Q: What does DFT-r2SCAN give for the (11-20) surface of MoRu2Co (P-6m2) (5.4 Å film)?
A: The net magnetization is 0.9 μB/atom.

Task: estimate the DFT-PBEsol result for an aluminum-for-platinum substitution (Al_Pt) in Cu3Au-type Pt₃Mn (1/24 substitution) (remark: doubtful).
Answer: total magnetic moment per cell 33.39 μ_B